compound  case  theory  remark  result
InGaZnO4 in the amorphous state  O atom (bonded to 2 In, 1 Ga and 1 Zn; 3.27 Å from the defect) at an O vacancy (charge +2; the missing O was bonded to 3 In and 1 Ga; nearest metals In at 2.1 Å, Ga at 2.3 Å, In at 2.5 Å, In at 3.0 Å and Ga at 3.3 Å)  r²SCAN  such values missed their lab check; a learned potential made the glass; includes a lasting rearrangement of the glass  quadrupole coupling C_Q of ¹⁷O 1.34 MHz; field-gradient asymmetry η 0.88
the reaction SiHF3* → SiHF2* + F* on Si-terminated PtSi(011) (axes b < a < c)  -  harmonic transition-state theory on r2SCAN+rVV10//rev-vdW-DF2  the same calculation in rev-vdW-DF2 missed its lab check on barriers  log10 of the forward rate constant in s⁻¹ (200 °C) 3.9; log10 of the forward rate constant in s⁻¹ (300 °C) 5.3; log10 of the forward rate constant in s⁻¹ (400 °C) 6.2; log10 of the backward rate constant in s⁻¹ (300 °C, per site at unit coverages) -4.6; log10 of the reaction probability per collision from the gas (300 °C) -7.8